Within DD-PBE0 on HSE06 geometries, Ge on Al's site next to Zn on Al's site in α-Al2O3 (R-3c) (charge +1, spin 1/2, about C1 symmetry, nucleus: Zn with 6 O at 1.92 to 2.18 Å, part of the defect, 2.08 Å from the atom with the most spin) is found to have a ⁶⁷Zn quadrupolar coupling constant C_Q of -34.3 MHz and a ∫(ρ↑ − ρ↓) dV over the atom's Voronoi cell of 0.129 electrons.